DFT results

Task: estimate the HSE12s result for the (001) surface of Fe3Ni8 [C2/m] (8.6 Å film).
Answer: N(E) within ~0.2 eV of E$_F$ 0.164 states/eV per atom

Q: What does GGA-PBEsol give for KGdTe$_2$ [R-3m]?
A: The magnetic moment is 1.75 μB/atom.

Task: estimate the GGA-PBEsol result for SrMnPdAs$_2$ [I-4m2].
Answer: elastic constant C$_{13}$ 56.76 GPa, elastic constant C$_{33}$ 61.56 GPa, elastic constant C$_{44}$ 35.35 GPa, highest spin magnetic moment among all atomic sites 3.308 μ_B, Hill-averaged Poisson ratio 0.311 and polycrystalline longitudinal sound velocity 3.908 km s⁻¹

Task: estimate the r2SCAN+D3(BJ) result for a sheet of BiSbSeTe2.
Answer: valence band maximum below the vacuum level 5.23 eV

Q: What does r2SCAN meta-GGA give for the (11-20) face of Ga$_4$BAs$_4$Sb [R3m] (thickness t = 3.9 Å)?
A: The calculated minimum direct band gap is 1.854 eV.

Q: What does rev-vdW-DF2 give for Heusler ZrRu$_2$Sn?
A: The N(E) within ~0.4 eV of E$_F$ is 0.218 states/eV per atom.

Q: What does SG4 give for the (10-10) face of CoNiAs [P-62m] (thickness t = 5.2 Å)?
A: The N(E) within ~0.2 eV of E$_F$ is 1.052 states/eV per atom.

Task: estimate the BEEF-vdW result for Au12Ag3Cu [P4/mmm].
Answer: N(E) within ~0.4 eV of E$_F$ 0.286 states/eV per atom

Q: What does MACE-MPA-0 (machine-learned potential) give for Pt$_3$Ni$_5$ [P4/mmm]?
A: The isotropic shear modulus μ (Hill approximation) is 87.41 GPa, the E$_{Hill}$ is 231.5 GPa, the elastic constant C$_{11}$ is 358.2 GPa, the elastic constant C$_{12}$ is 133.2 GPa, the elastic constant C$_{13}$ is 183.4 GPa and the elastic constant C$_{33}$ is 263.3 GPa.

Q: What does r2SCAN+rVV10 give for iron replacing nickel (Fe$_{\mathrm{Ni}}$) (11-fold site) in Ni$_6$HfGe$_4$ [P-6m2] (1 out of 18) (remark: doubtful: a missing or small moment may come from starting with too little spin, or none)?
A: The substitution energy E$_{sub}$ is 0.90 eV.

Q: What does r2SCAN meta-GGA give for ordered Hf$_{0.5}$Zr$_{0.5}$PdGe$_2$ [P4mm]?
A: The average volume per atom is 17.2 Å³/atom.

Q: What does GGA-PBEsol give for TiCoPtAl [R3m]?
A: The unit-cell parameter a is 4.256 Å and the lattice parameter c is 10.41 Å.